Crystal, Case, Method, Remark, Result
amorphous Si2N2O, "reaction Si-O + NH3 → Si-NH2 + H-O of one molecule with one Si-O bond, at one 1.61 Å bond picked as typical, with the attacked Si bonded to 1 O and 3 N, and the leaving O to 2 Si at an angle of 163° to the bond", r2SCAN+rVV10, "barely checked against measurements; a learned potential made the glass; other bonds change too; probably about 0.2 eV too low, to judge by coupled cluster on molecules; the highest of 2 saddles; includes the molecule's move from another atom, where it may react more easily; a higher saddle may lie on the way", barrier to reaction from the molecule's energetically most favourable state beside the bond 3.64 eV
clean TiN(100), "reaction [C5H8O2]H* + RuO4 → [C5H8O2]ORuO2(OH)* at a full inhibitor layer of pivalic acid (bound by tBuCOOH → C5H9O2* + ½ H2; 3.9 per nm²), 1.78 nm² surface unit cell", optB88-vdW//r2SCAN+rVV10, "not checked against measurements; an unconfirmed saddle; its electronic state is in doubt; the adsorbed precursor is ionized, so this holds only at about one per cell; the reference layer relaxed to a lower form", Ea from the adsorbed state 1.54 eV
"Ge(001)-2×1, otherwise covered with H, at +1.5% in-plane strain", "reaction Cl* + H* → HCl(g) (recombinative desorption) at the two atoms of one dimer (Ge-Cl and Ge-H), surface cell area 2.64 nm²", HSE06-D3(BJ)//r2SCAN+rVV10, r2SCAN+rVV10 missed its lab check on barriers; no saddle was found, activation energy barrier (Ea) 2.08 eV
amorphous Al2O3 with 7.2 OH/nm², "reaction C2H5O* + H2 → EtOH + H* at a full inhibitor layer of ethanol (bound by EtOH + OH* → C2H5O* + H2O; 5.4 per nm²), 1.11 nm² surface unit cell", ωB97M-V//r2SCAN+rVV10, r2SCAN+rVV10 missed its lab check on layers' densities and losses; one patch of a glass that a learned potential made; the reference surface relaxed to a lower form; the slab has a lower form, Ea from the adsorbed state 1.67 eV; TS energy relative to separated reactants 1.57 eV; ΔE_rxn (separated reactants → adsorbed products) 1.43 eV; net reaction energy with reactants and products at infinite separation 2.12 eV; desorption energy E_des of the gas-phase product 0.69 eV
"Si0.5Ge0.5(100) surface with OH on the Si atom and H on the Ge atom of every dimer, on alternating sides of the dimer row", "etch step (*Ge)(*GeH)(*Si)Si(OH) + HF(g) + HF(g) → (*GeH)(*Si)SiF(OH) + *GeH + HF(g) (HF breaking the Si-Ge back bond, with a second HF as the proton's relay), Si site with initial bond lengths Si–O 1.66 Å, Si–Si 2.36 Å, Si–Ge 2.39 and 2.47 Å, cleavage of the 2.39 Å bond, 1.22 nm² surface cell", rev-vdW-DF2//r2SCAN+rVV10, r2SCAN+rVV10 missed its lab check on barriers; one random arrangement of the alloy, energy barrier from the adsorbed reactants to the transition state 1.56 eV; barrier height relative to the separated reactants 0.17 eV; E(TS) − E(adsorbed products) 1.18 eV
otherwise clean Si(001)-2×1 with one P atom occupying the closest equivalent top site that is not bonded to the site, "reaction GeH3* → GeH2* + H* (decomposition of an adsorbed fragment; the group's H moves to a surface Si atom that is three or more bonds from its site, and its Ge atom bonds to a surface P atom that is two bonds from its site) at the two atoms of one dimer (Si-GeH3 and Si-H), surface cell area 2.36 nm²", r2SCAN+rVV10, this method missed its lab check on barriers; a bare dimer is flat rather than buckled in some state; a spin crossing wasn't calculated; a structure isn't fully relaxed, "activation energy barrier (Ea) 0.62 eV; Ea,rev 0.83 eV"
(111) surface of silicon with every outermost atom terminated by a single bromine atom, "etch step (*Si)3SiBr + H2O(g) → (*Si)2SiBr(OH) + *SiH (H2O breaking the Si-Si back bond), 1.15 nm² supercell", rev-vdW-DF2//r2SCAN+rVV10, r2SCAN+rVV10 missed its lab check on barriers; a higher saddle may lie on the way, "energy barrier from the adsorbed reactants to the transition state 2.60 eV; barrier height relative to the separated reactants 2.52 eV; Ea,rev 1.78 eV; overall barrier height (largest energy of any state relative to any preceding state) 2.60 eV"
bare (110) face of tungsten, "reaction SiH3(NSi2H6) → SiH3* + NSi2H6*, 1.13 nm² surface unit cell", optB88-vdW//r2SCAN+rVV10, r2SCAN+rVV10 missed its lab check on barriers, Ea from the adsorbed state 0.52 eV; TS energy relative to separated reactants -4.84 eV
amorphous SiO2 with a surface OH density of 4.1 nm⁻², "etch step (*O)2SiF2 + HF(g) + iPrOH(g) → (*O)SiF3 + *OH + CH3(CH(CH3)(OH))(g) (HF breaking the Si-O back bond, with iPrOH as the proton's relay; once the site has reacted with 1 HF), at the Si atom initially bonded to two F (1.57, 1.58 Å) and two O (1.60, 1.61 Å), 1.61 Å bond cleaved, 1.45 nm² surface cell", r2SCAN+rVV10, "this method missed its lab check on barriers; one patch of a glass that a learned potential made; one site of one small amorphous model; the surface is metastable, as it has a lower form", "energy barrier from the adsorbed reactants to the transition state 0.44 eV; barrier height relative to the separated reactants -1.15 eV; E(TS) − E(adsorbed products) 0.22 eV; largest forward energy span between any two states of the reaction profile, including desorption 0.93 eV"
β-Si3N4(0001) slab capped with 6.0 NH2/nm² and 6.0 NH/nm², "etch step (*N)2(*NH)Zr(NH2) + HCl(g) → (*N)2(*NH)ZrCl + NH3(g) (HCl replacing NH2; Zr in place of the reacting Si atom; the site also has a dative bond to *NH), 1.50 nm² supercell", HSE06-D3(BJ)//r2SCAN+rVV10, r2SCAN+rVV10 missed its lab check on barriers; a barrierless path may exist; a higher saddle may lie on the way; the saddle covers only a later part of the step; the saddle may be that of another motion, "activation energy relative to the start of the reaction path 0.35 eV; barrier height relative to the separated reactants -1.68 eV; largest forward energy span between any two states of the reaction profile, including desorption 0.50 eV"
4H-SiC (0001) surface with the remaining sites H-covered, "reaction C3H8(g) → CH(CH3)2* + H* (dissociative adsorption) at two neighbouring top atoms (bare Si and bare Si), surface cell area 0.98 nm²", HSE06-D3(BJ)//r2SCAN+rVV10, r2SCAN+rVV10 missed its lab check on barriers; a higher saddle may lie on the way; a spin crossing wasn't calculated, "activation barrier from the adsorbed state 0.73 eV; Ea,rev 3.04 eV; energetic span δE, max(Ej − Ei) with state j after state i 0.73 eV"
bare Ru(0001), "reaction butanal → C4H7O* + H* (by C-H scission), 1.01 nm² cell", RPBE//r2SCAN+rVV10, r2SCAN+rVV10 missed its lab check on barriers, Ea from the adsorbed state 0.32 eV; TS energy relative to separated reactants 0.32 eV
"OH/H-terminated GaN(10-10) (one OH per surface Ga, one H per surface N)", "etch step *Ga + *OH + HF(g) → *Ga-F + H2O(g) (HF turning OH into H2O), 0.99 nm² supercell", r2SCAN+rVV10, not checked against measurements, "energy barrier from the adsorbed reactants to the transition state 0.17 eV; barrier height relative to the separated reactants -0.70 eV; E(TS) − E(adsorbed products) 0.17 eV; largest forward energy span between any two states of the reaction profile, including desorption 0.62 eV"
MgAl2O4 (amorphous), "reaction Al-O + H2O → Al-OH + H-O of one molecule with one Al-O bond, single typical site: bond length 1.78 Å, Al under attack with 4 O neighbors, departing O with 3 Al neighbors and angles to the bond of 112° and 117°", r2SCAN+rVV10, "barely checked against measurements; a learned potential made the glass; other bonds change too; probably about 0.2 eV too low, to judge by coupled cluster on molecules; the search is unsure in glasses with a metal; includes the molecule's move from another atom, where it may react more easily; the attacked bond doesn't fully break; a higher saddle may lie on the way", barrier to reaction from the molecule's energetically most favourable state beside the bond 1.27 eV
clean amorphous InGaZnO4 surface, "etch step CH2F2(g) → CH2F (on 1 O) + F (on 2 Zn) (CH2F2 breaking its C-F bond), 1.16 nm² supercell", HSE06-D3(BJ)//r2SCAN+rVV10, not checked against measurements; one patch of a glass that a learned potential made, "energy barrier from the adsorbed reactants to the transition state 1.63 eV; barrier height relative to the separated reactants 0.90 eV; Ea,rev 2.56 eV"
bare Cu(111), "reaction RuO4 → RuO3* + O* (dissociative adsorption), 0.88 nm² cell", r2SCAN+rVV10, this method missed its lab check on barriers; a higher saddle may lie on the way; a structure isn't fully relaxed; the saddle covers only a later part of the step, "activation barrier from the adsorbed state 0.75 eV; transition state energy with respect to the isolated reactants -2.87 eV; Ea,rev 0.14 eV"
Mo(110) with its terrace covered by 0.9 F per nm², "etch step *MoF4 + *F → MoF5(g) (the Mo is an adatom, and takes F from the terrace), surface unit cell of 1.12 nm²", RPBE//r2SCAN+rVV10, not checked against measurements, forward activation energy 1.09 eV; reverse reaction barrier with the products still adsorbed -0.01 eV
amorphous WO3 with 4.1 OH per nm² (a model of tungsten's native oxide), "reaction MoO2Cl2 → MoO2Cl* + Cl*, 1.46 nm² cell", HSE06-D3(BJ)//r2SCAN+rVV10, r2SCAN+rVV10 missed its lab check on barriers; one patch of a glass that a learned potential made; the saddle may be that of another motion, Ea from the adsorbed state 0.45 eV; TS energy relative to separated reactants -0.42 eV
amorphous HfO2 with 6.7 OH/nm², "reaction O-H* + HfCl4 → O-HfCl3* + HCl, 1.19 nm² surface unit cell", ωB97M-V//r2SCAN+rVV10, r2SCAN+rVV10 missed its lab check on barriers; one patch of a glass that a learned potential made, Ea from the adsorbed state 1.41 eV; TS energy relative to separated reactants -1.60 eV
Ta(110) with its terrace covered by 0.8 F per nm², "etch step *TaOF2 + *F → TaOF3(g) (the Ta is an adatom, and takes F from the terrace), surface unit cell of 1.23 nm²", RPBE//r2SCAN+rVV10, not checked against measurements; a higher saddle may lie on the way; its electronic state is in doubt, "forward activation energy 0.58 eV; reverse reaction barrier with the products still adsorbed 0.26 eV; effective activation energy Ea,eff (largest uphill climb from any state to a later one, desorption included) 1.90 eV"
hydroxylated MgO(111) bearing 13.1 bridging OH groups per nm², "reaction O-H* + MgCp2 → O-Mg(C5H5)* + CpH (first ligand exchange), surface cell area 0.91 nm²", rev-vdW-DF2//r2SCAN+rVV10, r2SCAN+rVV10 missed its lab check on barriers; a higher saddle may lie on the way; crowded by its periodic images, "activation barrier from the adsorbed state 0.82 eV; transition state energy with respect to the isolated reactants -0.62 eV; reverse activation barrier measured from the adsorbed final state 0.55 eV; maximum uphill energy along the full pathway through desorption, from any state to any later one 0.82 eV"
amorphous Ta2O5 with 4.7 OH per nm², "reaction O-H* + MoO2(acac)2 → O-MoO(OH)(acac)2* (MoO2(acac)2 = bis(acetylacetonato)dioxomolybdenum), 1.27 nm² cell", rev-vdW-DF2//r2SCAN+rVV10, r2SCAN+rVV10 missed its lab check on barriers; one patch of a glass that a learned potential made; the slab has a lower form, Ea from the adsorbed state 0.97 eV; TS energy relative to separated reactants -0.68 eV